Simulation summary

We ran DFT-PBEsol on GaLiSe₂ (space group P-4m2, #115) and found that its lowest zone-center optical phonon frequency (negative if imaginary) is 72.86 1/cm, its isotropic average of the lattice thermal conductivity tensor at 300 K is 14.61 W/m·K, its phonon thermal conductivity perpendicular to the c-axis at 300 K is 18.38 W/m·K, its κL along the c axis at 300 K is 7.081 W/m·K and its mean phonon thermal conductivity κph at 300 K, excluding phonon-isotope scattering is 15.34 W/m·K.
We ran DFT-HSE06 on BaCd2 (space group P6/mmm) (remark: doubtful: it relaxed to a cell whose proportions differ from the given one's by over 8%) and found that its lowest zone-center optical phonon frequency (negative if imaginary) is 74.37 1/cm.
When Heusler GaFe₂Ti is calculated with DFT-r2SCAN (remark: doubtful), the lowest zone-center optical phonon frequency (negative if imaginary) is 116.8 1/cm.
We ran DFT-HSE06 on ZrNbWPd (space group Immm) (+2% uniaxial strain along [010]) and found that its lowest zone-center optical phonon frequency (negative if imaginary) is 49.22 1/cm.
When GaIrRuCa₂Si (space group Pmm2, #25) (+6.75% shear strain between [010] and [100]) is calculated with DFT-PBEsol, the lowest zone-center optical phonon frequency (negative if imaginary) is 117.7 1/cm.
When Al₃Ti₂ (space group P4/m, #83) is calculated with DFT-PBEsol, the lowest zone-center optical phonon frequency (negative if imaginary) is 186.3 1/cm, the phonon contribution to the basal-plane electrical resistivity at 300 K is 28.79 uOhm cm, the phonon contribution to the c-axis resistivity at 300 K is 38.69 uOhm cm, the electron-phonon mass enhancement parameter λ is 0.276 and the mean free path of electrons at 300 K is 5.700 nm.
We ran SevenNet-0 (machine-learned potential) on Fe₅Hf (space group Cmmm, #65) (remark: doubtful: it relaxed to a cell whose proportions differ from the given one's by over 8%) and found that its lowest zone-center optical phonon frequency (negative if imaginary) is -56.48 1/cm.
We ran MACE-MPA-0 (machine-learned potential) on TaTi₄C₄ (space group I4/m, #87) and found that its lowest zone-center optical phonon frequency (negative if imaginary) is 132.0 1/cm.
When YSc2InN (space group P4/mmm) (+0.75% uniaxial strain along [110]) is calculated with DFT-HSE06, the lowest zone-center optical phonon frequency (negative if imaginary) is 113.6 1/cm.
When Cu₂O (space group Pn-3m, #224) is calculated with DFT-PBEsol, the lowest zone-center optical phonon frequency (negative if imaginary) is 67.87 1/cm.
When Mo₂Ge₃ (space group I4/mmm, #139) is calculated with PET-OMat-S (machine-learned potential), the lowest zone-center optical phonon frequency (negative if imaginary) is 92.89 1/cm.
We ran DFT-r2SCAN on Al₂C₃N₆ (space group R-3c, #167) and found that its lowest zone-center optical phonon frequency (negative if imaginary) is 86.04 1/cm.
We ran DFT-PBEsol on Zn₄Pt₂Ba (space group I4/mmm, #139) and found that its lowest zone-center optical phonon frequency (negative if imaginary) is 69.65 1/cm, its phonon contribution to the basal-plane electrical resistivity at 300 K is 21.27 uOhm cm, its phonon contribution to the c-axis resistivity at 300 K is 34.51 uOhm cm, its electron-phonon mass enhancement parameter λ is 0.532 and its mean free path of electrons at 300 K is 5.780 nm.
We ran DFT-PBEsol on Cs2CaZn2Se3S (space group Cm) (on the lattice of Cs2SrZn2Se3S) and found that its lowest zone-center optical phonon frequency (negative if imaginary) is 42.19 1/cm.
We ran HSE06+D3 on Lu2S2BrI (space group Pmm2) and found that its lowest zone-center optical phonon frequency (negative if imaginary) is 42.85 1/cm.
We ran DFT-PBEsol on ZrYAs₂ (space group R-3m, #166) (on the lattice of YZrP2) and found that its lowest zone-center optical phonon frequency (negative if imaginary) is 166.8 1/cm.